According to r2SCAN meta-GGA, SrAu2GaAl (P4/nmm) has an enthalpy of formation of -0.66 eV/atom.
According to r2SCAN+U, BiMnFeCmO₆ (P2₁, monoclinic) has an enthalpy of formation of -2.15 eV/atom.
According to r2SCAN+U, Nb₃Mo(PO₄)₆ (R3, rhombohedral) has an enthalpy of formation of -2.66 eV/atom.
At the r2SCAN meta-GGA level, CaMnCuAs₂ (I-4m2, tetragonal) shows an enthalpy of formation of -0.69 eV/atom.
According to r2SCAN+rVV10, La₂Co₂Si (R-3m, rhombohedral) has an enthalpy of formation of -0.31 eV/atom.
According to r2SCAN meta-GGA, CaPdAgGe₂ (I-4m2, tetragonal) has an enthalpy of formation of -0.50 eV/atom.
At the r2SCAN meta-GGA level, TiCu2Al3 (Cmmm) shows an enthalpy of formation of -0.30 eV/atom.
According to r2SCAN+rVV10, Na2BaGeTe4 (I-42m) has an enthalpy of formation of -1.00 eV/atom.
At the r2SCAN meta-GGA level, HfPt₂Au (P4/mmm, tetragonal) shows an enthalpy of formation of -0.88 eV/atom.
According to r2SCAN meta-GGA, NaNpWO₄(SO₄) (C2, monoclinic) has an enthalpy of formation of -2.39 eV/atom.
According to r2SCAN meta-GGA, Th2Co17 (R-3m) has an enthalpy of formation of -0.06 eV/atom.
According to r2SCAN meta-GGA, ThV₂O₆(SeO₃) (Pbcm, orthorhombic) has an enthalpy of formation of -2.53 eV/atom.